Simulation summary

According to DFT-PBEsol, the band of the Si-O stretch of OH bonded to Si (mixed with the motion of the slab's own bonds; bend of OH bonded to Si; the higher in wavenumber of 2 such; one mode per cell) at the reacting site after the step O-H* + O-Si(nPr)Cl2* → (O)2Si(nPr)Cl* + HCl (earlier: Si(nPr)Cl3 binds at O-H and loses Cl as HCl) on amorphous SiO2 with 4.1 OH/nm² (slab model with a cell area of 1.5 nm²) (remark: such values missed their lab check in r2SCAN+rVV10; one small patch, and a learned potential made the glass; the product may have lower forms) has a harmonic vibrational frequency of 1022 1/cm.